{"compound": "Cs2NiSe16", "space_group": "P42/nbc", "method": "r²SCAN+rVV10", "formation energy [eV atom⁻¹]": -0.34}
{"compound": "Cs2LiTaO4", "space_group": "Pca21", "system": "gap: HSE06, wavelength: 470, thickness: 500", "method": "r²SCAN with independent particles and HSE06's gap, where absorption reaches 1 per μm", "remark": "0.62 eV above the gap", "E(α = 1 μm⁻¹) [eV]": 6.53}
{"compound": "Ti4NbN4", "space_group": "P3m1", "method": "anisotropic Eliashberg theory in r²SCAN", "anisotropic Eliashberg Tc with the r2SCAN functional (incl. SOC correction, if any) [K]": 8.7}
{"compound": "CsPbSb", "space_group": "P3m1", "system": "temperature: 600, bands: hse06, carriers: holes, doping: 19", "method": "AMSET without the carriers' screening of phonons (r²SCAN's bands fitted to HSE06's, with spin-orbit coupling)", "AMSET hole drift mobility at T = 600 K [cm2/V·s]": 160, "AMSET hole mobility along the second-best axis at 600 K [cm2/V·s]": 195, "polar optical phonon (POP) fraction of intrinsic hole scattering at 600 K [%]": 85, "hole POP scattering rate at 600 K (undoped crystal) [per ps]": 45.6, "μh (p = 10¹⁹ cm⁻³, 600 K, AMSET) [cm2/V·s]": 116, "AMSET electrical conductivity at 600 K for a hole concentration of 10¹⁹ cm⁻³ [S/cm]": 193}
{"compound": "ZrTi3Ta16N24", "space_group": "P312", "method": "DFT (r2SCAN)", "theoretical bandgap [eV]": 0.00}
{"compound": "Sr3LuBi3", "space_group": "Pnma", "method": "r²SCAN+rVV10", "largest principal value of the r2SCAN BTE lattice thermal conductivity tensor at 300 K [W m-1 K-1]": 1.13}
{"compound": "In3Sn", "space_group": "Pm-3m", "method": "DFT (r2SCAN)", "density ρ [g/cm³]": 7.24, "cohesive energy [eV atom⁻¹]": 2.55, "DOS(EF) [per eV per atom]": 0.48}
{"compound": "BaZnSnS4", "space_group": "Ama2", "method": "r²SCAN+rVV10", "frequency of the softest optical mode at the Brillouin-zone center [cm^-1]": 48, "top of the phonon spectrum at Γ with the LO–TO correction applied [cm^-1]": 400, "mean wavenumber of the polar vibrational modes [cm^-1]": 147}